Calculated properties

formula; case; theory; remark; result
gaseous HfF4(C2H4); name: (ethylene)tetrafluorohafnium; binary-encounter-Bethe (BEB) theory on G0W0 levels//ωB97X-D3(BJ); not checked against measurements; "peak total electron-impact ionization cross section 13.2 Å²; electron energy at the peak of the ionization cross section 100 eV"
gaseous Zr(OMe)4; name: tetramethoxozirconium; binary-encounter-Bethe (BEB) theory on G0W0 levels//ωB97X-D3(BJ); not checked against measurements; "peak total electron-impact ionization cross section 24.6 Å²; electron energy at the peak of the ionization cross section 81 eV"
gaseous SnF3(NH2); name: amidotrifluorotin; binary-encounter-Bethe (BEB) theory on G0W0 levels//ωB97X-D3(BJ); this method missed its lab check; peak total electron-impact ionization cross section 8.97 Å²
gaseous ZrMeF2; name: difluoro(methyl)zirconium; binary-encounter-Bethe (BEB) theory on G0W0 levels//ωB97X-D3(BJ); not checked against measurements; "peak total electron-impact ionization cross section 10.3 Å²; electron energy at the peak of the ionization cross section 84 eV"
gaseous SnMe3; name: trimethyltin; binary-encounter-Bethe (BEB) theory on G0W0 levels//ωB97X-D3(BJ); this method missed its lab check; peak total electron-impact ionization cross section 14.7 Å²
gaseous Ti(NH2)3(NMe2); name: triamido(dimethylamido)titanium; binary-encounter-Bethe (BEB) theory on G0W0 levels//ωB97X-D3(BJ); not checked against measurements; "peak total electron-impact ionization cross section 22.2 Å²; electron energy at the peak of the ionization cross section 74 eV"
gaseous SiH3(SH); name: (sulfanyl)silane; binary-encounter-Bethe (BEB) theory on Hartree-Fock orbitals with an ωB97M-V threshold; this method missed its lab check; peak total electron-impact ionization cross section 8.30 Å²
gaseous In(vinyl)2; name: divinylindium; binary-encounter-Bethe (BEB) theory on Hartree-Fock orbitals with an ωB97M-V threshold; this method missed its lab check; peak total electron-impact ionization cross section 14.2 Å²
gaseous ZrCl3(NHtBu); name: (tert-butylamido)trichlorozirconium; binary-encounter-Bethe (BEB) theory on G0W0 levels//ωB97X-D3(BJ); not checked against measurements; "peak total electron-impact ionization cross section 28.2 Å²; electron energy at the peak of the ionization cross section 72 eV"
gaseous Rh(CO)2(NO); name: dicarbonyl(nitrosyl)rhodium; binary-encounter-Bethe (BEB) theory on G0W0 levels//ωB97X-D3(BJ); not checked against measurements; "peak total electron-impact ionization cross section 15.6 Å²; electron energy at the peak of the ionization cross section 87 eV"
gaseous AsO2Br; name: bromodioxoarsenic; binary-encounter-Bethe (BEB) theory on G0W0 levels//ωB97X-D3(BJ); this method missed its lab check; peak total electron-impact ionization cross section 9.80 Å²
gaseous GaMeF; name: fluoro(methyl)gallium; binary-encounter-Bethe (BEB) theory on Hartree-Fock orbitals with an ωB97M-V threshold; this method missed its lab check; peak total electron-impact ionization cross section 6.68 Å²
gaseous SnH3I; name: trihydridoiodotin; binary-encounter-Bethe (BEB) theory on G0W0 levels//ωB97X-D3(BJ); this method missed its lab check; peak total electron-impact ionization cross section 11.1 Å²
gaseous GaH(NMe3); name: hydrido(trimethylamine)gallium; binary-encounter-Bethe (BEB) theory on G0W0 levels//ωB97X-D3(BJ); this method missed its lab check; peak total electron-impact ionization cross section 15.9 Å²
gaseous Co(CF3)(CO)4; name: tetracarbonyl(trifluoromethyl)cobalt; binary-encounter-Bethe (BEB) theory on Hartree-Fock orbitals with an ωB97M-V threshold; "not checked against measurements; its ionization threshold is unsure"; "peak total electron-impact ionization cross section 16.9 Å²; electron energy at the peak of the ionization cross section 114 eV"
gaseous GeCl(OEt); name: chloro(ethoxo)germanium; binary-encounter-Bethe (BEB) theory on Hartree-Fock orbitals with an ωB97M-V threshold; this method missed its lab check; peak total electron-impact ionization cross section 12.9 Å²
gaseous GeCl3(SMe); name: trichloro(methanethiolato)germane; binary-encounter-Bethe (BEB) theory on G0W0 levels//ωB97X-D3(BJ); this method missed its lab check; peak total electron-impact ionization cross section 19.8 Å²
gaseous RhCp; name: (cyclopentadienyl)rhodium; binary-encounter-Bethe (BEB) theory on G0W0 levels//ωB97X-D3(BJ); not checked against measurements; "peak total electron-impact ionization cross section 20.8 Å²; electron energy at the peak of the ionization cross section 70 eV"
gaseous TeCl(OiPr); name: chloro(isopropoxo)tellurium; binary-encounter-Bethe (BEB) theory on Hartree-Fock orbitals with an ωB97M-V threshold; this method missed its lab check; peak total electron-impact ionization cross section 16.8 Å²
gaseous SnMe3(tBu); name: (tert-butyl)trimethyltin; binary-encounter-Bethe (BEB) theory on Hartree-Fock orbitals with an ωB97M-V threshold; this method missed its lab check; peak total electron-impact ionization cross section 23.6 Å²
gaseous La(NH2)(NEtMe)2; name: amidobis(ethylmethylamido)lanthanum; binary-encounter-Bethe (BEB) theory on Hartree-Fock orbitals with an ωB97M-V threshold; not checked against measurements; "peak total electron-impact ionization cross section 29.3 Å²; electron energy at the peak of the ionization cross section 74 eV"
gaseous S(OMe)2; name: dimethoxosulfur; binary-encounter-Bethe (BEB) theory on Hartree-Fock orbitals with an ωB97M-V threshold; this method missed its lab check; peak total electron-impact ionization cross section 11.6 Å²
gaseous SnClBr2; name: dibromochlorotin; binary-encounter-Bethe (BEB) theory on Hartree-Fock orbitals with an ωB97M-V threshold; this method missed its lab check; peak total electron-impact ionization cross section 14.2 Å²
gaseous Si2H5(NiPr2); name: (diisopropylamino)disilane; binary-encounter-Bethe (BEB) theory on G0W0 levels//ωB97X-D3(BJ); this method missed its lab check; peak total electron-impact ionization cross section 28.8 Å²